monoclinic NbVSb4 in Cm
functional: r²SCAN
remark: The state that began with all its spins parallel has lost its moments, and lies 1.0 meV per spin above this order in r2SCAN, which is far less than parallel spins do in the model. So its spins don't follow the model, and none of these values can be relied on
paramagnetic Curie–Weiss temperature: -149 K

MgTi4 in Immm
functional: r²SCAN
paramagnetic Curie–Weiss temperature: 52 K

tetragonal CaMnFeP2 in I-4m2
functional: r²SCAN
paramagnetic Curie–Weiss temperature: -1600 K

Sr4MnFe3O12 in Im-3m
functional: r²SCAN
paramagnetic Curie–Weiss temperature: 524 K

orthorhombic LiCu2O2 in Pnma
functional: r²SCAN+U
paramagnetic Curie–Weiss temperature: 23 K

YMnFeP2 in I-4m2
functional: r²SCAN
remark: With all its spins parallel, the crystal lies 11 meV per spin above this order in r2SCAN, which is far less than in the model. So its spins don't follow the model, and none of these values can be relied on
paramagnetic Curie–Weiss temperature: -337 K

tetragonal VCo3In2 in P4/mmm
functional: r²SCAN
paramagnetic Curie–Weiss temperature: 10 K

monoclinic La2MnFeO6 in C2/m
functional: r²SCAN
paramagnetic Curie–Weiss temperature: -366 K